When an As-for-Se substitution (next to 1 Cd and 3 Hg) in Cd₂Hg₂Se₃Te (No. 156) (1 in 12) is calculated with vdW-DF2, the calculated gap between filled and empty levels is 0.000 eV. We ran DD-RSH-CAM on a Ba-for-Y substitution in delafossite YCuO₂ (No. 166) (1 in 7) and found that its calculated gap between filled and empty levels is 1.591 eV, its net spin moment of the cell is 1 μB and its largest spin moment on one atom is 0.825 μB. When a Cr-for-vanadium substitution (next to 3 S and 3 Se) in V₂Pt₂S₃Se₅ (No. 1) (1 in 4) is calculated with DFT (r2SCAN), the calculated gap between filled and empty levels is 0.154 eV. We ran DFT-LDA on a neutral Zr-on-Pd antisite in Zr₂PdS₄ (No. 141) (28-atom cell) and found that its calculated gap between filled and empty levels is 0.000 eV.